gaseous TiF(NH3), name: amminefluorotitanium; ωB97M-V without VV10//ωB97X-D3(BJ) (remark: a ground state's spin is unsure); dipole moment: 7.51 D
gaseous BMe(NEt2), name: (diethylamido)(methyl)boron; ωB97M-V without VV10//ωB97X-D3(BJ); dipole moment: 1.97 D
an isolated pair of neutral Be and Au atoms, lowest electronic state found, positive if the Au end is positive; scalar-relativistic r2SCAN; dipole moment (0.15 Å apart): 0.26 D; dipole moment (0.2 Å apart): 0.25 D; dipole moment (0.25 Å apart): 0.16 D; dipole moment (0.3 Å apart): -1.66 D; dipole moment (0.35 Å apart): -1.84 D; dipole moment (0.4 Å apart): -1.77 D
gaseous W(OSiH2OSiH2OH)F5; ωB97X-D3(BJ); dipole moment: 2.70 D
gaseous RuH(O)F3; ωB97X-D3(BJ) (remark: a species has a lower, rearranged form); dipole moment: 2.66 D
gaseous Co(C2Me2)(CO)2(NO), C2Me2: 2-butyne; PBE0-D3(BJ); dipole moment: 3.38 D; HOMO energy: -6.30 eV; computed HOMO-LUMO gap: 4.79 eV; zero-point energy: 288.6 kJ/mol; standard entropy at 298 K: 491 J/(mol K); harmonic wavenumber of the strongest infrared band: 1868 cm-1
single gas-phase pair of neutral He and Be atoms, lowest electronic state found, positive if the Be end is positive; scalar-relativistic r2SCAN; dipole moment (0.05 Å apart): 0.01 D; dipole moment (0.07 Å apart): 0.03 D; dipole moment (0.1 Å apart): 0.13 D; dipole moment (0.125 Å apart): 0.38 D; dipole moment (0.15 Å apart): -0.49 D; dipole moment (0.2 Å apart): -0.85 D
gaseous SiH3(NHMe); PBE0-D3(BJ); dipole moment: 1.23 D; HOMO energy: -6.81 eV; computed HOMO-LUMO gap: 6.56 eV; zero-point energy: 207.2 kJ/mol; standard entropy at 298 K: 306 J/(mol K); harmonic wavenumber of the strongest infrared band: 2160 cm-1
gaseous AlMe(O2CH), name: (formato)(methyl)aluminium; ωB97M-V without VV10//ωB97X-D3(BJ); dipole moment: 1.20 D
gaseous RhI4, name: rhodium tetraiodide; ωB97M-V without VV10//ωB97X-D3(BJ); dipole moment: 0.51 D
single gas-phase pair of neutral Sc and Br atoms, lowest electronic state found, positive if the Br end is positive; scalar-relativistic r2SCAN; dipole moment (0.6 Å apart): -2.77 D; dipole moment (0.7 Å apart): -2.30 D; dipole moment (0.8 Å apart): -1.74 D; dipole moment (0.9 Å apart): -1.22 D; dipole moment (1 Å apart): 0.39 D; dipole moment (1.1 Å apart): 0.34 D
single gas-phase pair of neutral Lu and Pt atoms, lowest electronic state found, positive if the Pt end is positive; scalar-relativistic r2SCAN; dipole moment (0.45 Å apart): -1.69 D; dipole moment (0.5 Å apart): -2.20 D; dipole moment (0.6 Å apart): -2.44 D; dipole moment (0.7 Å apart): -5.15 D; dipole moment (0.8 Å apart): -4.34 D; dipole moment (0.9 Å apart): -4.08 D
gaseous Mo(OB(OSiH3)2)(OH)Cl4; ωB97X-D3(BJ); dipole moment: 2.98 D
gaseous Nb(NtBu)(OH)2, name: (tert-butylimido)dihydroxoniobium; ωB97M-V without VV10//ωB97X-D3(BJ); dipole moment: 1.04 D
gaseous VCl4; ωB97X-D3(BJ); dipole moment: 0.00 D
gaseous Al(hmds)3, hmds: bis(trimethylsilyl)amido; PBE0-D3(BJ); dipole moment: 0.00 D; HOMO energy: -6.86 eV; computed HOMO-LUMO gap: 6.51 eV; zero-point energy: 1814.7 kJ/mol; standard entropy at 298 K: 1085 J/(mol K); harmonic wavenumber of the strongest infrared band: 936 cm-1